the gas-phase dissociative ionization e⁻ + Nb(OMe)2 → Nb(OMe) + OCH3⁺ (rearranged) + 2 e⁻ was studied in r2SCAN-D4//ωB97X-D3(BJ) (remark: not checked against measurements), where its thermochemical threshold energy at 0 K equals 12.39 eV.